Computed values

CH₂CHCHCH₂* + O* → CH₂CHCHCH* + OH* on Ru(0001); RPBE//rev-vdW-DF2; transition-state energy relative to the separately adsorbed reactants: 1.46 eV
reaction Sc(acac)* + H* → Sc* + Hacac* on Sc/Si-terminated ScSi(010) (axes c < a < b), Hacac: acetylacetone (enol), acac: acetylacetonate; rev-vdW-DF2 (remark: this method missed its lab check; the program warned about an electronic state; the saddle is only one stage's, and another may be higher; DFT didn't follow the whole path); transition-state energy relative to the separately adsorbed reactants: 3.32 eV
CCHCHC* + O* → CCHCC* + OH* on Rh(211); optB88-vdW//rev-vdW-DF2 (remark: the same calculation in rev-vdW-DF2 missed its lab check; the barrier may be too low, as DFT didn't follow the whole path); transition-state energy relative to the separately adsorbed reactants: 1.53 eV
NH₃* + F* → NH₂* + HF* on Mo(110); rev-vdW-DF2 (remark: this method missed its lab check); transition-state energy relative to the separately adsorbed reactants: 0.96 eV
reaction MoO(OH)* + H* → MoO* + H2O* on Mo/Si-terminated tetragonal MoSi2(110); rev-vdW-DF2 (remark: this method missed its lab check; the saddle is only one stage's, and another may be higher; DFT didn't follow the whole path); transition-state energy relative to the separately adsorbed reactants: 1.91 eV
reaction of adsorbed N,N'-dimethylacetamidinate with adsorbed H₂O₂ to give adsorbed N,N'-dimethylacetamidine and adsorbed OOH on Ir(111), HMe-amd: N,N'-dimethylacetamidine, Me-amd: N,N'-dimethylacetamidinate; RPBE//rev-vdW-DF2 (remark: the top lies below the separated reactants or products); transition-state energy relative to the separately adsorbed reactants: 0.27 eV
CH₃CH(CH₃)NC(CH₃)O* + O* → CH₃C(CH₃)NC(CH₃)O* + OH* on Cu(111); r2SCAN+rVV10//rev-vdW-DF2 (remark: the same calculation in rev-vdW-DF2 missed its lab check); transition-state energy relative to the separately adsorbed reactants: 1.12 eV
Langmuir–Hinshelwood step NH₃* + F* → NH₂* + HF* on the Si termination of RhSi(011) (structure type MnP, lattice constants b < a < c); rev-vdW-DF2 (remark: this method missed its lab check; the saddle is mainly another motion than the bond's breaking; the top lies below the separated reactants or products); transition-state energy relative to the separately adsorbed reactants: 1.39 eV
TiNI₂* + H* → TiNI* + HI* on TiN(100) (N/Ti termination); r2SCAN+rVV10//rev-vdW-DF2 (remark: the same calculation in rev-vdW-DF2 missed its lab check; only an estimate, as no saddle converged; the top lies below the separated reactants or products); transition-state energy relative to the separately adsorbed reactants: 2.40 eV
step AlH₂(ad) + [Co(tmeda)Cl₂](ad) → AlH₂Cl(ad) + [Co(tmeda)Cl](ad) at the Al/Co-terminated (110) face of CoAl, tmeda: tetramethylethylenediamine; r2SCAN+rVV10//rev-vdW-DF2 (remark: the same calculation in rev-vdW-DF2 missed its lab check; the energy of spin polarization is rev-vdW-DF2's; may be too high, as its change with spin is borrowed; only an estimate, as no saddle converged; the slab's lower magnetic state isn't used; further bonds break past the saddle); transition-state energy relative to the separately adsorbed reactants: 0.87 eV
reaction ZrCl2* + H* → ZrCl* + HCl* on Si-terminated ZrSi2(021) (axes c < a < b); RPBE//rev-vdW-DF2 (remark: the top lies below the separated reactants or products); transition-state energy relative to the separately adsorbed reactants: 1.78 eV
the reaction NbF2* + H* → NbF* + HF* on Si-terminated NbSi2(10-12); optB88-vdW//rev-vdW-DF2 (remark: the same calculation in rev-vdW-DF2 missed its lab check; the surface itself rearranges; the saddle is only one stage's, and another may be higher; DFT didn't follow the whole path; the saddle is mainly another motion than the bond's breaking); transition-state energy relative to the separately adsorbed reactants: 1.48 eV
Al(CH₃CH(CH₂)CH₃)3Cl* + TiCl₃* → Al(CH₃CH(CH₂)CH₃)2Cl* + Ti(CH₃CH(CH₂)CH₃)Cl₃* on the Al-terminated Al₃Ti(110) surface; optB88-vdW//rev-vdW-DF2 (remark: the same calculation in rev-vdW-DF2 missed its lab check; only an estimate, as no saddle converged); transition-state energy relative to the separately adsorbed reactants: 0.65 eV
elementary step RhCl₃* + AlCl₂* → AlCl₃* + RhCl₂* on Al/Rh-terminated RhAl(110); RPBE//rev-vdW-DF2 (remark: the path may rise further; only an estimate, as no saddle converged); transition-state energy relative to the separately adsorbed reactants: 0.39 eV
the reaction SiBr* + H* → HBr* + Si* on Si/Ti-terminated C54-TiSi2(131) (axes a < b < c); r2SCAN+rVV10//rev-vdW-DF2 (remark: the same calculation in rev-vdW-DF2 missed its lab check; a lower minimum lies just before the saddle; the saddle is mainly another motion than the bond's breaking; the top lies below the separated reactants or products); transition-state energy relative to the separately adsorbed reactants: 0.22 eV
reaction H2* + I* → HI* + H* on Si-terminated TiSi(210) (axes b < c < a); RPBE//rev-vdW-DF2; transition-state energy relative to the separately adsorbed reactants: 1.36 eV